Q: What does DFT (r2SCAN) give for an In atom (bonded to 5 O; 2.27 Å from the defect) at an O vacancy (charge +2; the missing O was bonded to 1 In, 1 Ga and 1 Zn; nearest metals Ga at 2.2 Å, In at 2.3 Å, Zn at 2.3 Å, Zn at 2.7 Å and Zn at 3.2 Å) in amorphous InGaZnO4 (cooled at 3 K/ps) (remark: not checked against measurements; a learned potential made the glass; without the cell's charged background, about 0.2 eV higher per unit of positive charge; with the core hole its sign may differ)?
A: The initial-state chemical shift of the In 1s binding energy from its mean in the defect-free film is 0.38 eV and the initial-state indium 1s core-electron binding energy minus that of the same atom without the defect is 0.22 eV.

Task: estimate the PBEsol ΔSCF on r2SCAN+rVV10 geometries result for a surface N atom (bonded to 2 H and Si, and to Hf of the adsorbate; donating an H bond to N; 0.1 Å above the adsorbate-free surface's top heavy atom; one of 3 alike) beside the adsorbed product of the step N-HfCl3* + N2H4 → N-HfCl2(NHNH2)* + HCl (earlier: HfCl4 binds at N-H and loses Cl as HCl) on β-Si$_3$N$_4$(0001) surface with 6.0 NH$_2$ and 6.0 NH groups per nm² (coverage = 0.67/nm2) (remark: its lab check passed, but had no case like this; the product may have lower forms).
Answer: N 1s BE (vs. E$_{vac}$ of the adsorbate-free surface, one-point calibration to experiment) 402.42 eV and N 1s core-level shift with respect to the substrate line 1.86 eV

Q: What does r2SCAN+rVV10 on rev-vdW-DF2 geometries give for an ordered monolayer of the sulfonic acid C12H26O3S (R-SO3H → RSO3* + H*, R = dodecyl, H* on a surface anion) on pristine (101) face of TiO$_2$ in the anatase structure (remark: not checked against measurements; a small difference, which magnifies errors)?
A: The reaction energy ΔE$_r$ per molecule inserted into the monolayer (from 2.58 to 3.45 molecules/nm², negative if downhill) is -2.2 eV and the reaction energy ΔE$_r$ per molecule inserted into the monolayer (from 3.45 to 5.17 molecules/nm², negative if downhill) is -2.1 eV.

Q: What does hybrid DFT (HSE06) give for an O vacancy decorated with 2 H near the interface of amorphous SiO$_2$ on amorphous InGaZnO$_4$ (model no. 2) (distance from interface 1 into the amorphous InGaZnO$_4$: 1.2 Å) (remark: one site in one model; the defect moves or rebonds away from this site; a nearby site is lower; a lower structure may be missing; the passivant doesn't stay bonded at the defect; an unsure charge correction; not checked against measurements)?
A: The total detachment energy of 2 H to free atoms, Fermi level at the valence band edge of amorphous InGaZnO$_4$ is 10.80 eV, the binding energy of 2 H relative to free atoms (positive = bound), with the Fermi level at midgap of amorphous InGaZnO$_4$ is 8.18 eV and the energy released on binding 2 free H atoms, for E$_F$ = E$_{CBM}$ of amorphous InGaZnO$_4$ is 5.55 eV.

Task: estimate the DFT (r2SCAN) result for O at the Σ9 (221)[1-10] symmetric tilt grain boundary in fcc Rh (interstitial, 1.15 solute atoms per nm²).
Answer: shortest O-Rh contact 2.04 Å, Bader charge q$_B$ of the O impurity -0.88 e and GB expansion along the plane normal, referenced to the clean GB 0.06 Å

Q: What does r2SCAN+rVV10 give for a top La atom (originally bonded to 8 Cl) on (10$\bar{1}$0) LaCl$_3$ surface (cell area 1.96 nm²)?
A: The Bader charge of the La atom is 2.14 e and the smallest bond length linking the lanthanum atom to the surface is 2.87 Å.

Q: What does binary-encounter-Bethe (BEB) theory on Hartree-Fock orbitals with an ωB97M-V threshold give for gaseous GeMe3(NSi2H6) (name: (disilylamino)trimethylgermane) (remark: not checked against measurements)?
A: The k$_{iz}$ (Maxwellian, T$_e$ = 2 eV) is 4.5e-16 m³/s, the k$_{iz}$ (Maxwellian, T$_e$ = 3 eV) is 3.9e-15 m³/s, the k$_{iz}$ (Maxwellian, T$_e$ = 5 eV) is 2.7e-14 m³/s and the k$_{iz}$ (Maxwellian, T$_e$ = 10 eV) is 1.5e-13 m³/s.

Q: What does DFT (r2SCAN) give for an O atom (bonded to 3 In at 2.03 to 2.07 Å) in amorphous In-Ga oxide (In:Ga = 1:1) (defect-free, quenched sample 2) (remark: such values missed their lab check; a learned potential made the glass)?
A: The ¹⁷O QCC (C_Q) is 5.29 MHz and the electric field gradient asymmetry parameter is 0.12.

Task: estimate the r2SCAN ΔSCF on r2SCAN+rVV10 geometries result for an Al atom (bonded to C and 2 Cl, and to O of the surface) of intact adsorbed AlMeCl2 on (0001)-oriented α-Al$_2$O$_3$ with its surface hydroxylated to 15.3 bridging OH per nm² (coverage = 0.73/nm2) (remark: its lab check passed, but had no case like this; its calibration, in a metal, may not carry over).
Answer: Al 2p3/2 BE (vs. E$_{vac}$ of the adsorbate-free surface, one-point calibration to experiment) 78.69 eV

Q: What does LAK on r2SCAN geometries give for an O atom (bonded to 1 Ga and 2 Zn; 2.07 Å from the defect) at interstitial H (charge +1; as a hydroxyl; nearest metals Zn at 2.5 Å, Zn at 2.5 Å, In at 2.6 Å, Zn at 2.7 Å and In at 2.7 Å) in amorphous indium gallium zinc oxide with an atomic ratio of In:Ga:Zn = 1:1:4 (remark: such values missed their lab check; a learned potential made the glass; includes a lasting rearrangement of the glass)?
A: The ¹⁷O QCC (C_Q) is 3.57 MHz.

Q: What does hybrid DFT (HSE06) give for an O vacancy (charge +1; the missing O was bonded to 1 In and 3 Zn; nearest metals Zn at 1.8 Å, In at 2.0 Å, Zn at 2.5 Å, Zn at 2.8 Å and Zn at 3.7 Å) in amorphous In-Ga-Zn oxide (In:Ga:Zn = 5:1:6) (remark: not checked against measurements; a learned potential made the glass; it may ionize in a larger cell)?
A: The energy measured from the midpoint of the two neighbouring charge states' energies (never thermodynamically stable if positive) is 1.54 eV.

Task: estimate the RPBE//rev-vdW-DF2 result for the reaction Si2Cl6* → 2 SiCl3* on Si-terminated C54-TiSi2(111) (remark: not checked against measurements).
Answer: reaction energy with each species adsorbed separately -0.56 eV

Task: estimate the DFT (r2SCAN) result for an O atom (bonded to 3 In; 2.77 Å from the defect) at an O vacancy holding two H (charge 0; as two H on metals; the missing O was bonded to 4 In; nearest metals In at 2.1 Å, In at 2.4 Å, In at 2.7 Å, In at 2.8 Å and In at 3.5 Å) in amorphous In2O3 (remark: such values missed their lab check; a learned potential made the glass; includes a lasting rearrangement of the glass).
Answer: ¹⁷O QCC (C_Q) 4.28 MHz and electric field gradient asymmetry parameter 0.55

Q: What does HSE06 ΔSCF on r2SCAN+rVV10 geometries give for a Hf atom (bonded to 4 O) of gaseous tetraisopropoxohafnium (Hf(OiPr)4) (free molecule) (remark: its lab check passed, but lacked some of these elements; less sure for a transition metal in a compound)?
A: The Hf 4f7/2 chemical shift referenced to the hafnium atom bonded to 4 Cl in the free HfCl$_4$ molecule is -3.04 eV.

Task: estimate the r2SCAN+rVV10 result for a C atom (in C9H9O3Ru; bonded to O and Ru) of the adsorbed product of the step Ru(dmbd)(CO)3 → C9H9O3Ru* + H* (Ru(dmbd)(CO)3 dissociates at a C-H bond of one of the diene's methyls; dmbd = 2,3-dimethylbutadiene) on bare Pt(111) (coverage 0.94 per nm²) (remark: the program warned about the relaxation's electronic state; the product may have lower forms).
Answer: d_C-O 1.15 Å, d_C-Ru 1.87 Å and vertical distance above the highest heavy atom of the adsorbate-free surface 3.7 Å

Task: estimate the r2SCAN-D4//PBE0-D3(BJ) result for the gas-phase reaction InH → In + H (remark: not checked against measurements; spin-orbit coupling is treated only roughly).
Answer: bond dissociation energy at 298 K (as an enthalpy) 236.7 kJ mol⁻¹

Q: What does r2SCAN+rVV10//rev-vdW-DF2 give for CH$_3$O adsorbed on the Ru(0001) surface (remark: the same calculation in rev-vdW-DF2 missed its lab check)?
A: The reaction energy to form it from the gases CH$_4$, H$_2$O and H$_2$ is 0.32 eV.

Task: estimate the BEEF-vdW on rev-vdW-DF2 geometries result for an ordered monolayer of the phosphonic acid C8H19O3P (R-PO(OH)2 → RPO3H* + H*, R = octyl, H* on a surface anion) on clean monoclinic HfO$_2$($\bar{1}$11) (2.29 × 10¹⁴ molecules/cm², 1 per cell) (remark: not checked against measurements; protons moved, so the layer isn't quite the equation's product).
Answer: monolayer formation energy per molecule from the uncoated substrate and the vapor (negative values favorable) -3.40 eV

Q: What does rev-vdW-DF2 give for SiH$_2$/ScSi(010) (Sc/Si-terminated, axis convention c < a < b) (remark: the program warned about an electronic state)?
A: The q$_{Bader}$(ads) is -1.32 e, the ΔWF on adsorption, 1.16 nm² per adsorbate is 0.56 eV and the largest harmonic frequency of the adsorbed species is 960 cm⁻¹.

Q: What does harmonic transition-state theory on optB88-vdW//rev-vdW-DF2 give for TaI_ads + H_ads -> Ta_ads + HI_ads on Al$_3$Ta(110) (Al-terminated) (remark: the same calculation in rev-vdW-DF2 missed its lab check on barriers; a lower minimum lies just before the saddle)?
A: The log10 of the site-normalized forward rate constant in s⁻¹ at unit coverages, 200 °C is -8.6, the log10 of the site-normalized forward rate constant in s⁻¹ at unit coverages, 300 °C is -4.7 and the log10 of the site-normalized forward rate constant in s⁻¹ at unit coverages, 400 °C is -1.9.

Q: What does ωB97X-D3(BJ) give for gaseous SbH3⁻ (doublet, anion of: antimony trihydride) (remark: the ion is at best metastable)?
A: The min. Sb-H distance (centre to ligand) is 1.715 Å, the maximum centre-to-ligand Sb–H distance is 1.874 Å, the smallest angle between two Sb–H bonds at the same Sb atom is 84 ° and the max. bond angle H-Sb-H is 134 °.

Q: What does r2SCAN + spin-orbit coupling give for V$_2$GeC (space group P6$_3$/mmc) (geometry optimized at the r²SCAN level)?
A: The ρ₀λ product along a (constant mean free path approximation) is 11.6 ×10⁻¹⁶ Ω m², the (ρ₀λ)_c, constant mean free path is 11.4 ×10⁻¹⁶ Ω m² and the resistivity × mean free path (constant MFP, based on direction-averaged conductivity) is 11.5 ×10⁻¹⁶ Ω m².

Task: estimate the ωB97M-V//ωB97X-D3(BJ) result for the gas-phase dissociation Si(vinyl)F → SiF + C2H3 (remark: not checked against measurements).
Answer: D_0 3.72 eV

Task: estimate the r2SCAN+rVV10//rev-vdW-DF2 result for SiClF2 adsorbed on Si-terminated Mo5Si3(110) (remark: the same calculation in rev-vdW-DF2 missed its lab check).
Answer: formation energy relative to HF(g), SiH$_4$(g), HCl(g) and H$_2$(g) -4.51 eV